DFT results

With r²SCAN+rVV10, we obtain for a surface O atom (bonded to 2 H and Hf; donating an H bond to O; 0.2 Å below the adsorbate-free surface's top heavy atom) beside intact adsorbed RuO4 on hydroxylated m-HfO2(-111) with 2.3 terminal OH, 2.3 bridging OH and 2.3 H2O per nm² (coverage = 0.76/nm2) (remark: a bond of the surface opens) a shortest O–H bond length of 0.96 Å, a longest O–H bond length of 1.03 Å, a length of the O–Hf bond of 2.24 Å and a H···acceptor distance of the hydrogen bond donated to O of 1.54 Å.